{"compound": "orthorhombic CsCoS2", "space_group": "No. 71", "method": "PBEsol+DMFT", "calculated band gap [eV]": 0.00}
{"compound": "rhombohedral GeSbTe3", "space_group": "No. 160", "system": "-1.6% uniaxial strain along [1-100]", "method": "LDA", "lowest optical phonon at the zone centre (negative if imaginary) [cm⁻¹]": 48.25}